| crystal | space group | case | method | remark | vacuum work function [eV] | experiment |
|---|---|---|---|---|---|---|
| (100) TaNb7 surface | I4/mmm, No. 139 | 11.6 Å thick layer | BEEF-vdW | - | 4.73 | - |
| (111) Ni2Si surface | Fm-3m, No. 225 | 6.1 Å thick layer | LDA | - | 4.50 | Ni2Si (Pnma): work function = 4.94 eV |
| HfTiN2 | C2/m | (100) surface, 13.9 Å film | r2SCAN | - | 3.50 | - |
| (11-20) Ta2RuCoSi2 surface | R-3m, No. 166 | 5.9 Å thick layer | BEEF-vdW | - | 4.63 | - |
| (10-10) SrNi3Ge2 surface | P63/mmc, No. 194 | 10.4 Å thick layer | HSE06 | - | 4.19 | - |
| (100) Ti2Bi surface | I4/mmm, No. 139 | 8.1 Å thick layer | r2SCAN | doubtful: the cells may differ in a second way, such as a distortion that only some of them made, so their differences needn't come from the stated change | 4.05 | - |
| (10-10) Ti3Ir2In3 surface | P-62m, No. 189 | 12.6 Å thick layer | BEEF-vdW | - | 4.30 | - |
| (100) Fe2MnGeN surface | I4/mcm, No. 140 | 5.1 Å thick layer | vdW-DF2 | not the ground state | 4.60 | - |
| V4CrIr5 | P4/mmm | (101) surface, 10.7 Å film | r2SCAN | - | 4.41 | - |
| (100) Ti3Al surface | I4/mmm, No. 139 | 7.9 Å thick layer | LDA | - | 4.16 | - |
| (10-10) Ta2CoAl3 surface | P63/mmc, No. 194 | 13.2 Å thick layer | HSE06 | - | 4.09 | - |
| MgY3Pd2CuAl2 | Amm2 | (010) surface, 12.3 Å film | PBEsol | - | 3.09 | - |
| (100) MgAgCu2 surface | I-4m2, No. 119 | 5.8 Å thick layer | PBEsol | doubtful | 4.25 | - |
| (100) Ag2Zn2Sn surface | P4/mbm, No. 127 | 3.9 Å thick layer | HSE06 | - | 3.92 | - |
| (001) La5YIn6 surface | Immm, No. 71 | 8.2 Å thick layer | MS-PBEl | - | 2.98 | - |
| Ti4Nb2Mo | - | (001) film, t_film ≈ 12 Å, surface ∥ parent {11-20}_hex, Ta replacing the outermost Nb | r2SCAN | - | 4.02 | - |
| Au8CuIn2 | Immm | (001) surface, 11.8 Å film | HISS | - | 4.51 | - |
| (100) Sc4Bi2O surface | I4/mmm, No. 139 | 8.6 Å thick layer | PBEsol | - | 3.47 | - |
| (100) SrMg2Rh2 surface | P4/mbm, No. 127 | 7.8 Å thick layer | LDA | - | 4.02 | - |
| (110) MgScIrNi surface | F-43m, No. 216 | 6.6 Å thick layer | r2SCAN | - | 4.11 | - |
| TiSn2TaS8 | - | neutral S monovacancy (V_S) (next to 1 Sn and 2 Ta) in a sheet, 36 atoms/cell | HISS+SOC | doubtful | 5.49 | - |
| (11-20) Ru4RhNi surface | P3m1, No. 156 | 4.0 Å thick layer | PBEsol | - | 4.57 | - |
| (10-11) Ru2Pt3 surface | R-3m, No. 166 | 4.7 Å thick layer | optB88-vdW | - | 5.48 | - |
| (10-10) Zr2Ta3Ir surface | P63/mmc, No. 194 | 14.3 Å thick layer | TASK | - | 3.36 | - |